Computed values

| Crystal | Space group | Theory | Magnetic moment [μB per atom] |
|---|---|---|---|
| 2H-barium nickel trioxide | #194 | r2SCAN+U+rVV10 | 0.00 |
| AgGaSiSe4 | Pc | r2SCAN | 0.00 |
| tetragonal TiH<sub>2</sub> | - | PBEsol | 0.00 |
| wollastonite (CaSiO<sub>3</sub>) | P-1 | HSE06 | 0.00 |